Task: estimate the optB88-vdW//rev-vdW-DF2 result for an adlayer of dmap on Ni(111) (1.32 nm² cell, dmap: 1-dimethylamino-2-propoxide) (remark: not checked against measurements; a forced packing, past saturation).
Answer: average formation energy ΔE_form per adsorbed species at 4.5 adsorbates/nm², with gaseous CH4, H2O, NH3 and H2 as references 4.13 eV

Task: estimate the RPBE on r2SCAN+rVV10 geometries result for one V atom on free-standing pristine monolayer 1H-MoTe2 (remark: the same calculation in r2SCAN+rVV10 missed its lab check).
Answer: binding energy at the most stable site, relative to the free atom (positive = bound) 3.63 eV and energy of the transition state for crossing the sheet, with the free atom as zero -0.54 eV

Q: What does r2SCAN+rVV10 give for bis(N,N'-diisopropylacetamidinato)magnesium adsorbed on hydroxylated α-Al2O3(0001), with 15.3 bridging OH per nm² (non-dissociative adsorption, θ = 0.73 nm⁻²)?
A: The deformation energy of the substrate is 0.30 eV, the molecular deformation energy on adsorption is 1.43 eV, the ΔE_int of the deformed adsorbate and slab is -3.30 eV and the non-local dispersion part of the adsorption energy is -1.26 eV.

Q: What does r2SCAN+rVV10//rev-vdW-DF2 give for cleavage of hydrogen from surface-bound CH3C(C)CH3, with CH3C(C)CH2 and H both staying adsorbed, on Mo5Si3(110) terminated by silicon (remark: not checked against measurements)?
A: The reaction energy with each species adsorbed separately is -0.02 eV.

Q: What does transition-state theory on ωB97M-V//PBE0-D3(BJ) give for the gas-phase reaction Ba(Me-amd)2 + H2O → Ba(OH)(Me-amd) + HMe-amd (Me-amd: N,N'-dimethylacetamidinato) (remark: not checked against measurements; the saddle lies below the separated products; the reactants first form a complex; the barrier from the reactants' complex may be much higher; at the collision or kT/h limit)?
A: The log10 k_eff (s⁻¹) per molecule at 100 Pa co-reactant pressure and 200 °C is 7.0.

Q: What does r2SCAN+rVV10 give for HfCl4 adsorbed on bare zinc-blende ZnS(110) (non-dissociative adsorption, θ = 0.82 nm⁻²)?
A: The deformation energy of the substrate is 0.49 eV, the molecular deformation energy on adsorption is 1.23 eV, the ΔE_int of the deformed adsorbate and slab is -3.04 eV, the non-local dispersion part of the adsorption energy is -0.45 eV, the change in vibrational zero-point energy (ZPE) due to adsorption is 0.02 eV and the largest harmonic wavenumber of the adsorbed species is 381 1/cm.

Task: estimate the ωB97M-V/SMD//B3LYP-D4 with no outer waters result for [Fe(NO3)2(H2O)4]⁺ in aqueous solution (octahedral, sextet, ligand bound by 2 O; ligand, in any protonation state: nitrate).
Answer: ε_HOMO -11.056 eV, energy of the lowest unoccupied molecular orbital (which may be diffuse) -2.339 eV, ΔG_solv (implicit solvent) -457.0 kJ/mol and dipole moment μ about the centre of mass 21.57 D

Q: What does PBEsol on rescaled r2SCAN geometries give for an unsupported (110) film with a thickness of 1.06 nm, made of IrAl (space group Pm-3m, cubic) (thickness: 5 atomic layers, top-side adsorbate: ordered F at 7.9 atoms/nm², temperature: 300 K, transport direction: [001]) (remark: not checked against measurements)?
A: The ballistic conductance normalised to width is 9.37 G₀/nm, the specific ballistic conductance Gb/A is 0.687 ×10¹⁵ S/m², the per-area ballistic conductance ratio (G/A)/(G/A)_bulk is 2.00, the conductivity normalised by its bulk value at the same constant τ is 1.84 and the ballistic conductance normalised by that of the bare film for the same transport direction is 0.856.

Q: What does HSE06 (relaxed in HSE06) give for the N_O defect in a-Ga-Zn-O (Ga/Zn = 2/1) (on a host O site, original nearest neighbours Ga (1.83 Å), Ga (1.94 Å) and Zn (2.09 Å)) (remark: a learned potential made the glass; not checked against measurements, and a related check on crystals missed; the RPA puts such levels lower in energy; one site in one model; includes a lasting rearrangement of the glass)?
A: The (+1/-1) thermodynamic transition level below the conduction band edge is 1.59 eV.

Q: What does DFT-PBEsol give for wurtzite AlN alloyed with B at 4.17% of the cation sites ((0001) film, +1% biaxial strain, Al46B2N48 SQS cell, homogeneous polarization switching via the h-BN-like structure) (remark: not checked against measurements)?
A: The polarisation switching barrier is 327.2 meV per formula unit and the ΔE between final and initial polarization states, E_final − E_initial, with dopants kept on their original sites is 0.0 meV per formula unit.

Q: What does scalar-relativistic r2SCAN give for the H–Mn pair (neutral atoms, isolated) (screened-to-unscreened ratio of the internuclear potential, for the lowest state found) (remark: not checked against measurements)?
A: The screening function φ(0.6 Å) is 0.0593, the screening function φ(0.7 Å) is 0.0399, the screening function φ(0.8 Å) is 0.0264, the screening function φ(0.9 Å) is 0.0164, the screening function φ(1 Å) is 0.00893 and the screening function φ(1.1 Å) is 0.00327.

Q: What does harmonic transition-state theory on RPBE//rev-vdW-DF2 give for the dissociation step *Ti(NH)I4 → *TiI4 + *NH on the (100) facet of TiN terminated by both N and Ti (remark: the saddle has no imaginary mode on a rigid slab)?
A: The log10 k_fwd (s⁻¹) at 200 °C is -11.1, the log10 k_fwd (s⁻¹) at 300 °C is -7.1 and the log10 k_fwd (s⁻¹) at 400 °C is -4.2.

Q: What does CCSD(T)//ωB97X-D3(BJ) give for the gas-phase dissociative electron attachment e⁻ + AsH2(SiH3) → AsH(SiH3) + H⁻ (remark: not checked against measurements)?
A: The Eth (thermochemical, 0 K) is 2.38 eV.

Task: estimate the DFT-r2SCAN result for an O atom (bonded to 1 In, 2 Ga and 1 Zn; 2.80 Å from the defect) at interstitial H (charge +1; as a hydroxyl; nearest metals Zn at 2.4 Å, Zn at 2.5 Å, Ga at 2.6 Å, Zn at 2.7 Å and In at 2.7 Å) in amorphous oxide with a metal composition of In:Ga:Zn = 1:3:2 (remark: not checked against measurements; a learned potential made the glass; without the cell's charged background, about 0.2 eV higher per unit of positive charge; with the core hole its sign may differ).
Answer: O 1s binding energy shift in the initial-state approximation, relative to the O mean in the pristine film 0.28 eV and initial-state ΔBE(O 1s) vs. the same atom without the defect 0.06 eV

Task: estimate the DFT-r2SCAN result for an In atom (with a share of the trapped electrons; neighbours O at 2.17, 2.20, 2.21, 2.21 and 2.37 Å; nearest metal In at 2.87 Å; 4.89 Å from the defect) at interstitial H (charge -1; as a hydroxyl; nearest metals Zn at 2.5 Å, Zn at 2.6 Å, Zn at 2.7 Å, In at 2.8 Å and Zn at 3.0 Å) in amorphous indium-zinc oxide (1:1 In:Zn) (remark: a learned potential made the glass; it may ionize in a larger cell; metals trap two of the electrons, and in HSE06 such forms are almost never as stable as charge +1; includes a lasting rearrangement of the glass).
Answer: change in atomic-sphere s occupancy Δns (same atom, with the defect minus without) 0.07

Task: estimate the r2SCAN+rVV10 result for the reaction O-MoCl4* + N2H4 → O-MoCl3(NHNH2)* + HCl (co-reactant's ligand exchange; following O-H* + MoCl5 → O-MoCl4* + HCl; the grafted Mo is bonded to one O of the surface) on α-cristobalite SiO2(101) with 4.9 single silanols per nm² (1.63 nm² cell).
Answer: transition-state interatomic distance of the Mo–N bond made in the reaction 2.04 angstrom, transition-state interatomic distance of the H–O bond made in the reaction 1.01 angstrom, transition-state interatomic distance of the H–Cl bond made in the reaction 1.82 angstrom, d(N–H) at the TS (bond cleaved) 1.83 angstrom, d(O–H) at the TS (bond cleaved) 1.04 angstrom and d(Mo–Cl) at the TS (bond cleaved) 2.53 angstrom